Within r²SCAN, hexagonal wurtzite CdS (P6₃mc) containing 2.8×10²⁰ I per cm³ on S sites, 1.39% of them (neutral dopants periodically arranged on sites of 3m symmetry, undoped lattice constants from r2SCAN+rVV10) (remark: not checked against measurements) is found to have a mean nearest-neighbor distance of I of 2.963 Å, a shortest nearest-neighbor distance of I of 2.954 Å, a longest nearest-neighbor distance of I of 2.990 Å, a displacement of I from the lattice site of 0.04 Å and a mean nearest-neighbor distance of the replaced atom in the undoped host of 2.534 Å.